DFT (r2SCAN) gives tetragonal Mg3Ag2In [P4/mmm] a spectral reflectance R(λ) at 450 nm of 79 %, a spectral reflectance R(λ) at 550 nm of 86 %, a spectral reflectance R(λ) at 633 nm of 85 % and a spectral reflectance R(λ) at 650 nm of 84 %.